DFT results

PBEsol run on Cu₂Hg₂Ga₂TeS₅ [P1] (remark: without LO-TO splitting) finished: highest zone-center phonon frequency = 348 cm⁻¹
PBEsol run on YPtSn [P6₃mc] (remark: without LO-TO splitting) finished: highest zone-center phonon frequency = 187 cm⁻¹
SevenNet-0 (machine-learned potential) run on PdNiAuIn [Pmmm], -1% biaxial strain in the (001) plane (remark: doubtful: it relaxed to a cell whose proportions differ from the given one's by over 8%; without LO-TO splitting) finished: highest zone-center phonon frequency = 191 cm⁻¹
PBEsol run on YPd₂Ge₂ [I4/mmm], under uniaxial strain of -0.5% in the [100] direction (remark: without LO-TO splitting) finished: highest zone-center phonon frequency = 273 cm⁻¹
PBEsol run on Ga₃AlN₂Sb₂ [Cm] (remark: without LO-TO splitting) finished: highest zone-center phonon frequency = 887 cm⁻¹
PET-OMat-S (machine-learned potential) run on L12 Mn₃Ge [Pm-3m] (remark: without LO-TO splitting) finished: highest zone-center phonon frequency = 306 cm⁻¹
PET-MAD-S 1.6 (machine-learned potential) run on BeZnS₂ [P-4m2] (remark: without LO-TO splitting) finished: highest zone-center phonon frequency = 573 cm⁻¹
PBEsol run on MgZn₃SSe₃ [Pmm2] (remark: without LO-TO splitting) finished: highest zone-center phonon frequency = 308 cm⁻¹
r2SCAN run on Sc2ZnSnO6 [R3], +2% uniaxial strain along [0001], other dimensions held (remark: without LO-TO splitting) finished: highest zone-center phonon frequency = 638 cm⁻¹
PBEsol run on SrMgZn₂ [R-3m] (remark: without LO-TO splitting) finished: highest zone-center phonon frequency = 281 cm⁻¹
HISS run on K₂TeS₂ [Cmc2₁] (remark: without LO-TO splitting) finished: highest zone-center phonon frequency = 375 cm⁻¹
PET-OMat-S (machine-learned potential) run on BaLa2O4 [Fd-3m] (remark: without LO-TO splitting) finished: highest zone-center phonon frequency = 467 cm⁻¹
CHGNet 0.3.0 (machine-learned potential) run on NbMoPd [P4/nmm] (remark: without LO-TO splitting) finished: highest zone-center phonon frequency = 150 cm⁻¹
r2SCAN run on BaInGa₃ [I-4m2], ε_biax = +1% in the (001) plane (remark: without LO-TO splitting) finished: highest zone-center phonon frequency = 198 cm⁻¹
MACE-MPA-0+D3(BJ) (machine-learned potential) run on Li2NaTa3O9 [P-3m1] (remark: without LO-TO splitting) finished: highest zone-center phonon frequency = 1000 cm⁻¹
PBEsol run on BaMg₃O₄ [Cmmm] (remark: without LO-TO splitting) finished: highest zone-center phonon frequency = 571 cm⁻¹